Computed values

[r2SCAN] AlNiPt2 in Fm-3m: reflectance at 450 nm = 49 %, reflectance at 550 nm = 42 %, reflectance at 633 nm = 42 %, reflectance at 650 nm = 43 %
[HSE06] TiNpSrO6 in P-31c: calculated E_gap = 3.6 eV